Calculated properties

rock-salt MgS (space group Fm-3m) by DFT (r2SCAN) → density 2.658 g/cm3, average nearest-neighbor distance ⟨d_NN⟩ 2.602 angstrom, lattice parameter a 5.203 angstrom, closest interatomic contact involving magnesium 2.602 angstrom [observed: density 2.68 g/cm³ (cubic, 298 K), a = 5.19 Å (NaCl, 298 K)]